Computed values

r²SCAN+rVV10 run on Hg2SbPO4I2 (Pm, No. 6) (remark: doubtful: the cell and its end members may not have kept one structure) finished: alloy formation enthalpy from the P21/m parent compounds HgSbO2I and HgPO2I = 20.30 meV atom⁻¹